Calculated properties

Gd3YO6 (R-3) / DFT-r2SCAN / net magnetization 0.00 μB per atom
Ba3MgAl8 (P4/mmm) / DFT-r2SCAN / net magnetization 0.09 μB per atom
GaMg (I41/a) / DFT-r2SCAN / net magnetization 0.00 μB per atom
Ir2CsGe2 (I4/mmm) / DFT-r2SCAN / net magnetization 0.00 μB per atom